| Crystal | Case | Functional | Remark | Result |
|---|---|---|---|---|
| bare Si(100), with buckled dimers (p(2×2)) | surface Si atom (bonded to 3 Si, and to Cl of the adsorbate; 0.4 Å below the adsorbate-free surface's top heavy atom; one of 2 alike) beside intact adsorbed TaCl5, coverage 0.85 per nm² | HSE06 ΔSCF on r2SCAN+rVV10 geometries | its lab check passed, but had no case like this; partly dissociated, with a bond stretched by over 18%; at best metastable, as a reacted form is lower | core-level Si 2p3/2 binding energy (from the vacuum level of the adsorbate-free surface, calibrated to one measured line) 105.16 eV; core-level Si 2p3/2 binding-energy shift (relative to the substrate's own line) 0.87 eV |
| amorphous SiO2 with 4.1 OH per nm² | surface Si atom (bonded to 3 O, and to Si of the adsorbate; 3.3 Å below the adsorbate-free surface's top heavy atom) beside reacted SiCl2 (inserted into a surface Si-O bond), coverage 0.69 per nm² | r2SCAN ΔSCF on r2SCAN+rVV10 geometries | its lab check passed, but had no case like this; one small patch, and a learned potential made the glass; the surface is metastable, as it has a lower form; other products may be lower | core-level Si 2p3/2 binding energy (from the vacuum level of the adsorbate-free surface, calibrated to one measured line) 108.23 eV; core-level Si 2p3/2 binding-energy shift (relative to the substrate's own line) -0.63 eV; initial-state part of the Si 2p3/2 shift (relative to the substrate's own line) -0.15 eV; final-state (screening) part of the Si 2p3/2 shift (relative to the substrate's own line) -0.48 eV |